crystal; symmetry; case; method; remark; result; measured
PbSO3; P21/m; -; r2SCAN meta-GGA; -; "shortest distance from S to its first shell of neighbours 1.530 Å; longest distance from S to its first shell of neighbours 1.538 Å"; -
33R-SiC; R3m; at 12 GPa; DFT (PBEsol); -; mean electron effective mass 0.47 m_e; SiC (α, P63mc) at ambient pressure: electron mass 0.6 m_e (averaged effective mass)
Sn4Si7C; Pm; -; r2SCAN meta-GGA; -; volume 22.4 Å³/atom; -
NiCoGeSi3; R3m; -; MACE-MPA-0 (machine-learned potential); without LO-TO splitting; highest zone-center phonon frequency 354 cm-1; -